First-principles data

WN2 (Fd-3m), Mo substituting for W, 1 in 8 by r2SCAN meta-GGA → length of lattice vector a 8.500 Å, average of the 4 shortest interatomic distances from the doping site 1.835 Å, per-atom volume change ΔV/V_0 -0.131 %
YAuSi(11-20) surface (P6_3mc, #186), film thickness 8.5 Å by HSE06 hybrid DFT (remark: doubtful) → D(E) averaged from about 0.2 eV below to about 0.2 eV above E_F 0.144 states/eV per atom
YZnGeN3 (Cc, #9), V_N[0] (next to 1 Ge, 2 Y and 1 Zn), 36-atom supercell by HSE06 hybrid DFT → average outward displacement of the defect's nearest neighbors -0.023 Å, largest displacement of a host atom 0.163 Å
rhombohedral LiNbO3 (R3c, #161), Pd_Nb, 1-in-8 replacement by MACE-MPA-0 (machine-learned potential) → energy of substitution 9.82 eV
Nb6PtAg (Pm-3), Ni substituting for Pt, 1 in 4 by HSE06 hybrid DFT → D(E) averaged from about 0.4 eV below to about 0.4 eV above E_F 0.851 states/eV per atom
Ti2V2Si2C (Cm, #8) by MACE-MPA-0 (machine-learned potential) → Debye temperature (elastic) 515.5 K
ordered Ga0.6Al0.4As0.6Sb0.4 (Cm, #8), Te_As (next to 1 Al and 3 Ga), 1-in-9 replacement by HSE06 hybrid DFT → computed largest eigenvalue gap in the neighborhood of the Fermi level 1.353 eV, computed HOMO-LUMO gap 0.000 eV
La2BiSbTe2 (P-4m2, #115) by r2SCAN0 → computed largest eigenvalue gap in the neighborhood of the Fermi level 0.656 eV, computed HOMO-LUMO gap 0.656 eV
ZrRhPdAl (I-4m2, #119) by r2SCAN-L → D(E) averaged from about 0.2 eV below to about 0.2 eV above E_F 0.425 states/eV per atom, ⟨v_F⟩ 2.482 10⁵ m/s
Cs2CuMnCl6 (I4/mmm, #139), V_Cs[0], 30-atom supercell by r2SCAN+rVV10 → total magnetic moment per cell 11 μB, largest on-site spin moment 4.006 μB
YAgS2 (P-421m) by r2SCAN meta-GGA → electron effective mass m* 0.48 m₀
Ti3Nb3Ge2Si(10-10) surface (P-62m, #189), film thickness 17.7 Å by r2SCAN meta-GGA → mean nearest-neighbour (NN) spacing 2.588 Å, slab thickness between the outermost nuclei 16.19 Å, separation of the closest pair of atoms 2.488 Å
KLiMnCl6 (P312), neutral Cl interstitial, 27-atom cell by r2SCAN meta-GGA → largest displacement of a host atom 0.227 Å
Cd2SnBr6 (C2/m, #12) by r2SCAN+D3(BJ) (remark: doubtful) → directional harmonic mean hole mass ⟨1/m_h*⟩⁻¹ 1.265 m₀
PtPdV6Si4 (Pm, #6) by r2SCAN meta-GGA → mean separation ⟨d⟩ between silicon and its 10 closest neighbors 2.595 Å
HfO2 (P4_2/nmc, #137), substitutional vanadium on the Hf site, 1-in-16 replacement by DFT (PBEsol) (remark: doubtful: two programs disagree under PBEsol) → energy of substitution 4.04 eV
AuCoS2 (R-3m) by PET-OMat-S (machine-learned potential) → ΔH_f -0.36 eV per atom
Mg2NiGa3, (010)-oriented slab, with a thickness of about 8 Å, orientation given in the ordered crystal's own axes by vdW-DF2 → computed VBM–CBM gap 0.00 eV
YCd2SbO6 (R3), P substituting for Sb, 1 in 4 by GW (G₀W₀@HSE06) → computed largest eigenvalue gap in the neighborhood of the Fermi level 3.721 eV, computed HOMO-LUMO gap 3.721 eV
Ca2PtNi3 (R-3m, #166) by DFT-LDA → D(E) averaged from about 0.4 eV below to about 0.4 eV above E_F 0.761 states/eV per atom
CTa2, (11-20)-oriented slab, about 8 Å thick, with scandium in place of the outermost tantalum by DFT (PBEsol) → D(E) averaged from about 0.2 eV below to about 0.2 eV above E_F 0.868 states/eV per atom
In4Ga4Se7Te (P1), Zn substituting for In (site 1 of 4), 1 in 8 by PBEsol+D3(BJ) (remark: doubtful: it includes the strain energy of another functional's geometry) → energy of substitution 0.39 eV
ordered BiTa0.5Nb0.5O4 (P2, #3) by r2SCAN meta-GGA → cell volume per atom 13.3 Å3/atom
Rb2CdPb (Cmcm, #63), Bi_Pb, 1-in-8 replacement by r2SCAN meta-GGA (remark: doubtful) → energy of substitution -0.48 eV
BaZn5 (Cmcm, #63), Cd_Zn (site 2 of 3), 1-in-20 replacement by r2SCAN meta-GGA → D(E) averaged from about 0.4 eV below to about 0.4 eV above E_F 0.381 states/eV per atom
V3GaN (Cmcm, #63), v_V[0] (site 1 of 2), 30-atom supercell by HISS → D(E) averaged from about 0.4 eV below to about 0.4 eV above E_F 0.419 states/eV per atom
Hf2Zr2NbN5 (I4mm) by r2SCAN+SOC (remark: doubtful: it includes the strain energy of another functional's geometry) → ΔH_f -1.76 eV per atom
Ti2TaAl3(010) surface (Cmmm, #65), film thickness 17.8 Å by HSE06 hybrid DFT → workfunction 4.01 eV
La2RhIn8 (Cmmm, #65), Pb_In (site 1 of 3), 1-in-24 replacement by r2SCAN meta-GGA → D(E) averaged from about 0.4 eV below to about 0.4 eV above E_F 0.381 states/eV per atom
BaSbP2 (C2/m) by DFT (PBEsol) → D(E) averaged from about 0.4 eV below to about 0.4 eV above E_F 0.152 states/eV per atom
SrNi2Ge (R-3m) by r2SCAN meta-GGA → cell volume per atom 19.0 Å3/atom
NiCu5Al6(010) surface (Cmmm, #65), film thickness 18.5 Å by HSE12s → D(E) averaged from about 0.2 eV below to about 0.2 eV above E_F 0.162 states/eV per atom